Formula	Space group	System	Method	Result
C54-titanium disilicide	-	uniaxial [100] strain of -0.75%	optB88-vdW	density of states within about 0.2 eV of the Fermi level 0.380 states/eV per atom; energy relative to the unstrained cell 0.667 meV/atom; uniaxial stress, positive in tension -1.920 GPa
Sc3Al2N5	C2/m	-0.75% uniaxial strain along [100]	DFT (PBEsol)	calculated band gap 0.47 eV
cubic BAs	F-43m	-	r2SCAN meta-GGA	hole mass (harmonic mean over directions) 0.220 m_e
O3I	-	2D form	HSE06@PBE	calculated smallest direct gap 3.424 eV
trigonal InBNP	P3m1	-	r2SCAN meta-GGA	volume 13.9 Å³/atom
YSc4InN6	Cm	-	LAK	hole mass (harmonic mean over directions) 0.434 m_e
Cd3In	Immm	-0.8% uniaxial strain along [100]	DFT (PBEsol)	longest distance from In to its first shell of neighbours 3.233 Å; mean transverse strain 0.246 %
tetragonal SbMoN	P4/nmm	-	DFT (PBE)	energy of formation 0.35 eV/atom